| compound | case | theory | remark | distance of the leaving Si from the Si under attack [Å] | distance between the attacked Si and the N of the molecule [Å] | separation between the incoming molecule's N and the transferred H [Å] | Si(leaving)–H(transferred) distance [Å] |
|---|---|---|---|---|---|---|---|
| Si52N56H16 model of Si-rich a-SiN:H with 13% hydrogen content | reaction Si-Si + NH3 → Si-NH2 + H-Si of one molecule with one Si-Si bond, at one 2.43 Å bond picked for a low transition state, with the attacked Si bonded to 3 N and 1 Si, and the leaving Si to 1 H, 2 N and 1 Si at angles of 106°, 110° and 117° to the bond, in the product | r2SCAN+rVV10 | the glass is a bond-switching model; other bonds change too | 3.28 | 1.78 | 2.37 | 1.48 |
| a-SiOₓ (x = 1.75, Si40O70 model) | reaction Si-Si + NH3 → Si-NH2 + H-Si of one molecule with one Si-Si bond, with the molecule sitting beside a chosen 2.32 Å Si–Si bond, before reaction, whose attacked Si is bonded to 3 O and 1 Si and whose leaving Si is bonded to 2 O and 2 Si at 106°, 106° and 117° to it | r2SCAN+rVV10 | the glass is a bond-switching model; other bonds change too | 2.33 | 4.06 | 1.03 | 3.82 |